{"compound": "AgGe₂As₃", "space_group": "Cc", "method": "DFT-LDA", "computed HOMO-LUMO energy gap ΔE_HL [eV]": 0.038}
{"compound": "Sr-Mg-Ga compound SrMg₆Ga₂", "space_group": "P4/mmm", "system": "Al_Mg (site 1 of 3), 1 in 24", "method": "DFT (PBEsol)", "mean density of states in a window of roughly ±0.4 eV centred on E_F [states/eV per atom]": 0.398}
{"compound": "cesium lithium aluminum chloride (Cs₂LiAlCl₆)", "space_group": "P3̄m1", "method": "DFT-LDA", "remark": "doubtful: it includes the strain energy of another functional's geometry", "ΔE_f [eV per atom]": -2.04}
{"compound": "Pd-Ag compound Pd₂Ag₅", "space_group": "C2/c", "system": "(001) surface, 11.0 Å film", "method": "v2-sregTM", "remark": "doubtful", "mean density of states in a window of roughly ±0.2 eV centred on E_F [states/eV per atom]": 0.312}
{"compound": "Mg-Zn compound Mg₅Zn", "space_group": "P6̄m2", "system": "(112̄0) surface, 9.4 Å film", "method": "MS0", "remark": "doubtful", "mean density of states in a window of roughly ±0.2 eV centred on E_F [states/eV per atom]": 0.403}
{"compound": "YRu2Ga2C", "space_group": "P4/mmm", "system": "neutral Y-on-Ru antisite, 24-atom cell, from the pure elements", "method": "DFT (r2SCAN)", "E_form [eV]": 2.11}
{"compound": "Ag-Cu compound Ag₂Cu₇", "space_group": "P3̄1m", "system": "(112̄0) surface, 6.8 Å film", "method": "BEEF-vdW", "remark": "doubtful", "mean density of states in a window of roughly ±0.2 eV centred on E_F [states/eV per atom]": 0.350}
{"compound": "La-Pd-Ag compound LaPd₄Ag₂", "space_group": "I4/mmm", "system": "In_Ag, 1 in 8", "method": "r2SCAN+D3(BJ)-ATM", "ΔE_sub [eV]": -1.30}
{"compound": "barium bismuth sulfide (Ba₂Bi₂S₅)", "space_group": "C2/m", "method": "DFT (PBEsol)", "cell volume per atom [Å3/atom]": 29.4}
{"compound": "calcium magnesium scandium oxide (CaMgSc₄O₈)", "space_group": "R3m", "system": "Vac_Sc[0] (6-fold site), 28-atom cell", "method": "TASK", "M_tot per cell [μB]": 3, "largest local spin magnetic moment μ_spin [μB]": 0.707}
{"compound": "Ca-Y-Cu compound CaY₂Cu₆", "space_group": "P6/mmm", "system": "(101̄0) surface, 12.5 Å film", "method": "DFT (r2SCAN)", "E_surf [J m⁻²]": 1.39}
{"compound": "SrLaPt2P2", "space_group": "P-3m1", "system": "neutral Pt vacancy, 24-atom cell", "method": "r2SCAN+SOC", "mean density of states in a window of roughly ±0.4 eV centred on E_F [states/eV per atom]": 0.287}
{"compound": "bismuth chromium fluoride (BiCrF₆)", "space_group": "R3̄", "method": "GW (G₀W₀@r2SCAN)", "computed maximum gap around the Fermi energy [eV]": 5.754, "computed HOMO-LUMO energy gap ΔE_HL [eV]": 5.754}
{"compound": "In₃As₂Sb", "space_group": "P3̄m1", "system": "Cuᵢ[0], 24-atom cell, from the pure elements", "method": "mBEEF", "remark": "doubtful: it includes the strain energy of another functional's geometry", "E_form [eV]": -0.11}
{"compound": "RhAuCuZn", "space_group": "F-43m", "system": "neutral Rh vacancy, 32-atom cell, from the pure elements", "method": "r2SCAN+D3(BJ)", "E_form [eV]": 1.01}
{"compound": "iron cobalt antimonide (Fe₂Co₃Sb₄)", "space_group": "Cm", "method": "SOGGA", "remark": "doubtful: it includes the strain energy of another functional's geometry", "ΔH_mix relative to Fe₅Sb₄ (I4/m) and Co₅Sb₄ (I4/m) [meV per atom]": -35.44}